{"compound": "TiN", "space_group": "Fm-3m, #225", "system": "O randomly substituted for N, 5.8 per 100 lattice sites, or 12% of the N sites", "method": "r2SCAN on PBEsol geometries", "approximate relative contribution of titanium to the PDOS at EF [%]": 90, "approximate relative contribution of nitrogen to the PDOS at EF [%]": 9, "approximate relative contribution of oxygen to the PDOS at EF [%]": 2}
{"compound": "Al₃Lu", "space_group": "Pm-3m, #221", "system": "anti-site disordering, long-range order parameter 0.74, where 1 is ordered and 0 random", "method": "r2SCAN on PBEsol geometries", "approximate relative contribution of lutetium to the PDOS at EF [%]": 68, "approximate relative contribution of aluminum to the PDOS at EF [%]": 32}
{"compound": "Rh", "space_group": "Fm-3m, #225", "system": "randomly distributed O interstitials, 5.8 per 100 lattice sites", "method": "r2SCAN on PBEsol geometries", "approximate relative contribution of rhodium to the PDOS at EF [%]": 100, "approximate relative contribution of oxygen to the PDOS at EF [%]": 0.0}
{"compound": "RhAl", "space_group": "Pm-3m, #221", "system": "randomly distributed H interstitials, 2.8 per 100 lattice sites", "method": "r2SCAN on PBEsol geometries", "approximate relative contribution of rhodium to the PDOS at EF [%]": 94, "approximate relative contribution of aluminum to the PDOS at EF [%]": 5, "approximate relative contribution of hydrogen to the PDOS at EF [%]": 0.0}
{"compound": "VSi₂", "space_group": "P6₂22, #180", "system": "anti-site disordering, long-range order parameter 0.50, where 1 is ordered and 0 random", "method": "r2SCAN on PBEsol geometries", "remark": "the lattice partly rebuilt itself on relaxing; a cell changed shape, which a film might not allow", "approximate relative contribution of vanadium to the PDOS at EF [%]": 86, "approximate relative contribution of silicon to the PDOS at EF [%]": 14}
{"compound": "Ru₆₅Al₃₅ (amorphous)", "system": "melt-quenched", "method": "r2SCAN on PBEsol geometries", "remark": "a learned potential made the glass", "rough relative contribution of ruthenium to the PDOS at the Fermi level [%]": 99, "rough relative contribution of aluminum to the PDOS at the Fermi level [%]": 1}
{"compound": "WSi2", "space_group": "I4/mmm", "system": "randomly placed interstitial N atoms, 12.2 per 100 lattice sites", "method": "r2SCAN on PBEsol geometries", "remark": "a cell changed shape, which a film might not allow", "approximate relative contribution of tungsten to the PDOS at EF [%]": 81, "approximate relative contribution of silicon to the PDOS at EF [%]": 14, "approximate relative contribution of nitrogen to the PDOS at EF [%]": 5}
{"compound": "CuAl", "space_group": "C2/m", "system": "randomly placed Al atoms on Cu sites, 12.0 per 100 lattice sites, or 24% of the Cu sites", "method": "r2SCAN on PBEsol geometries", "approximate relative contribution of aluminum to the PDOS at EF [%]": 39, "approximate relative contribution of copper to the PDOS at EF [%]": 61}
{"compound": "TaN", "space_group": "Fm-3m, #225", "system": "Al randomly substituted for Ta, 2.9 per 100 lattice sites, or 6% of the Ta sites", "method": "r2SCAN on PBEsol geometries", "remark": "the perfect host distorts too", "approximate relative contribution of tantalum to the PDOS at EF [%]": 87, "approximate relative contribution of nitrogen to the PDOS at EF [%]": 13, "approximate relative contribution of aluminum to the PDOS at EF [%]": 0.0}
{"compound": "Al₃Zr", "space_group": "Pm-3m, #221", "system": "anti-site disordering, long-range order parameter 0.74, where 1 is ordered and 0 random", "method": "r2SCAN on PBEsol geometries", "approximate relative contribution of zirconium to the PDOS at EF [%]": 73, "approximate relative contribution of aluminum to the PDOS at EF [%]": 27}
{"compound": "Mo2N", "space_group": "I41/amd", "system": "randomly placed Si atoms on Mo sites, 3.1 per 100 lattice sites, or 5% of the Mo sites", "method": "r2SCAN on PBEsol geometries", "remark": "the perfect host distorts too; even the perfect host changes shape in PBEsol, so it may not keep this structure", "approximate relative contribution of molybdenum to the PDOS at EF [%]": 94, "approximate relative contribution of nitrogen to the PDOS at EF [%]": 5, "approximate relative contribution of silicon to the PDOS at EF [%]": 0.0}
{"compound": "ZrAl (amorphous)", "system": "melt-quenched", "method": "r2SCAN on PBEsol geometries", "remark": "a learned potential made the glass", "rough relative contribution of zirconium to the PDOS at the Fermi level [%]": 92, "rough relative contribution of aluminum to the PDOS at the Fermi level [%]": 8}
{"compound": "Al3Nb", "space_group": "I4/mmm", "system": "antisite disorder, D022 structure, long-range order parameter 0.89, where 1 is ordered and 0 random", "method": "r2SCAN on PBEsol geometries", "approximate relative contribution of aluminum to the PDOS at EF [%]": 17, "approximate relative contribution of niobium to the PDOS at EF [%]": 83}
{"compound": "NiSi₂", "space_group": "Fm-3m, #225", "system": "randomly distributed C interstitials, 2.9 per 100 lattice sites", "method": "r2SCAN on PBEsol geometries", "remark": "many defects may have changed form on relaxing", "approximate relative contribution of nickel to the PDOS at EF [%]": 66, "approximate relative contribution of silicon to the PDOS at EF [%]": 33, "approximate relative contribution of carbon to the PDOS at EF [%]": 1}
{"compound": "TaC", "space_group": "Fm-3m", "system": "randomly placed B atoms on C sites, 2.9 per 100 lattice sites, or 6% of the C sites", "method": "r2SCAN on PBEsol geometries", "approximate relative contribution of tantalum to the PDOS at EF [%]": 85, "approximate relative contribution of carbon to the PDOS at EF [%]": 14, "approximate relative contribution of boron to the PDOS at EF [%]": 1}
{"compound": "Ir", "space_group": "Fm-3m, #225", "system": "Al randomly substituted for Ir, 5.8 per 100 lattice sites", "method": "r2SCAN on PBEsol geometries", "approximate relative contribution of iridium to the PDOS at EF [%]": 100, "approximate relative contribution of aluminum to the PDOS at EF [%]": 0.0}
{"compound": "IrAl", "space_group": "Pm-3m, #221", "system": "randomly distributed O interstitials, 6.1 per 100 lattice sites", "method": "r2SCAN on PBEsol geometries", "remark": "a cell changed shape, which a film might not allow; not fully relaxed", "approximate relative contribution of iridium to the PDOS at EF [%]": 96, "approximate relative contribution of aluminum to the PDOS at EF [%]": 2, "approximate relative contribution of oxygen to the PDOS at EF [%]": 2}
{"compound": "Ti", "space_group": "P6₃/mmc, #194", "system": "P randomly substituted for Ti, 3.1 per 100 lattice sites", "method": "r2SCAN on PBEsol geometries", "approximate relative contribution of titanium to the PDOS at EF [%]": 100, "approximate relative contribution of phosphorus to the PDOS at EF [%]": 0.0}
{"compound": "CaSi₂", "space_group": "R-3m, #166", "system": "Ca randomly substituted for Si, 6.1 per 100 lattice sites, or 9% of the Si sites", "method": "r2SCAN on PBEsol geometries", "remark": "the lattice partly rebuilt itself on relaxing; a cell changed shape, which a film might not allow", "approximate relative contribution of calcium to the PDOS at EF [%]": 51, "approximate relative contribution of silicon to the PDOS at EF [%]": 49}
{"compound": "AuAl", "space_group": "P2₁/m, #11", "system": "Al randomly substituted for Au, 6.0 per 100 lattice sites, or 12% of the Au sites", "method": "r2SCAN on PBEsol geometries", "remark": "the perfect host distorts too; a cell changed shape, which a film might not allow", "approximate relative contribution of aluminum to the PDOS at EF [%]": 31, "approximate relative contribution of gold to the PDOS at EF [%]": 69}
{"compound": "PdAl", "space_group": "P2₁3, #198", "system": "anti-site disordering, long-range order parameter 0.75, where 1 is ordered and 0 random", "method": "r2SCAN on PBEsol geometries", "approximate relative contribution of aluminum to the PDOS at EF [%]": 15, "approximate relative contribution of palladium to the PDOS at EF [%]": 85}
{"compound": "Al3Ti", "space_group": "I4/mmm", "system": "randomly placed Al atoms on Ti sites, D022 structure, 3.1 per 100 lattice sites, or 12% of the Ti sites", "method": "r2SCAN on PBEsol geometries", "approximate relative contribution of titanium to the PDOS at EF [%]": 84, "approximate relative contribution of aluminum to the PDOS at EF [%]": 16}
{"compound": "Ni₂Si", "space_group": "Pnma, #62", "system": "randomly distributed O interstitials, 6.2 per 100 lattice sites", "method": "r2SCAN on PBEsol geometries", "approximate relative contribution of silicon to the PDOS at EF [%]": 6, "approximate relative contribution of nickel to the PDOS at EF [%]": 92, "approximate relative contribution of oxygen to the PDOS at EF [%]": 2}
{"compound": "Ru₈₀Si₂₀ (amorphous)", "system": "melt-quenched", "method": "r2SCAN on PBEsol geometries", "remark": "a learned potential made the glass", "rough relative contribution of ruthenium to the PDOS at the Fermi level [%]": 99, "rough relative contribution of silicon to the PDOS at the Fermi level [%]": 1}